Computed values

| compound | symmetry | system | theory | result |
|---|---|---|---|---|
| K3V3O8 | P-3m1 | - | r2SCAN+U | net magnetic moment μ 0.00 Bohr magnetons per atom |
| ScAsTe | P4/nmm | - | r2SCAN+rVV10 | volume 22.0 Å3/atom |
| Ag1 Al1 Se1 Te1 | No. 9 | - | r2SCAN meta-GGA | volume 27.6 Å3/atom |
| Be1 Cu7 | No. 225 | - | r2SCAN meta-GGA | ΔHf 0.01 eV per atom |
| Cu1 S1 Sc1 Se1 | No. 12 | - | r2SCAN meta-GGA | volume 19.6 Å3/atom |
| Ni3 Ti2 Zn1(10-10) surface | No. 164 | spin-paired calculation | DFT (PBEsol) | surface energy per unit area 2.20 J/m^2 |
| CaY2O4 | Pnma | - | r2SCAN meta-GGA | net magnetic moment μ 0.00 Bohr magnetons per atom |
| Fe2 Ga1 Mn1(010) surface | No. 71 | - | r2SCAN meta-GGA | surface energy per unit area 1.79 J/m^2 |